HSE run on tetragonal AgCd2AlS4(100) slab in I-42m, thickness t = 8.6 Å finished: E_surf = 0.64 J/m2
SevenNet-0 (machine-learned potential) run on trirutile NiTa2O6(100) slab, thickness t = 7.1 Å finished: E_surf = 1.00 J/m2
HSE run on MoSi3C4 in Cm, (010) surface, 7.7 Å film (remark: doubtful: it includes the strain energy of another functional's geometry) finished: E_surf = 2.23 J/m2
HSE run on RhNiCuZn in F-43m, (110) surface, 8.2 Å film (remark: doubtful: it includes the strain energy of another functional's geometry) finished: E_surf = 0.90 J/m2
GGA-PBEsol run on RuRhZnSn in F-43m, (110) surface, 4.4 Å film finished: E_surf = 1.83 J/m2
GGA-PBEsol run on trigonal BaV2CoO8(10-10) slab in P-3, thickness t = 13.4 Å finished: E_surf = 0.60 J/m2
r²SCAN run on tetragonal Hf5SnSb2(101) slab in I4/mcm, thickness t = 10.0 Å finished: E_surf = 1.28 J/m2
LDA run on tetragonal Na2HgSe2(110) slab in I4/mmm, thickness t = 9.0 Å (remark: doubtful: it includes the strain energy of another functional's geometry) finished: E_surf = 0.21 J/m2
PBEsol+D3 run on monoclinic CuI2Br(110) slab in P2_1/m, thickness t = 11.2 Å (remark: doubtful: it includes the strain energy of another functional's geometry) finished: E_surf = 0.30 J/m2
HSE run on Sc7Co2S2 in Imm2, (010) surface, 13.5 Å film (remark: doubtful: it includes the strain energy of another functional's geometry) finished: E_surf = 1.90 J/m2
r²SCAN run on orthorhombic Pd2Se3(010) slab in Pbcn, thickness t = 6.5 Å finished: E_surf = 0.59 J/m2
rMS-RPBEl run on orthorhombic LaO3(001) slab in Cmcm, thickness t = 8.3 Å (remark: doubtful: it includes the strain energy of another functional's geometry) finished: E_surf = 0.32 J/m2
GAM run on tetragonal RhCu2In(100) slab in I-4m2, thickness t = 3.9 Å (remark: doubtful: it includes the strain energy of another functional's geometry) finished: E_surf = 1.36 J/m2
GGA-PBEsol run on tetragonal CaCu4Zn2(101) slab in I4/mmm, thickness t = 7.8 Å finished: E_surf = 1.46 J/m2
MS-B86bl run on MgZrSb2 in P-3m1, (10-10) surface, 7.1 Å film (remark: doubtful: it includes the strain energy of another functional's geometry) finished: E_surf = 0.77 J/m2
GGA-PBEsol run on tetragonal ZrVSb(001) slab in I4/mmm, thickness t = 14.3 Å finished: E_surf = 1.15 J/m2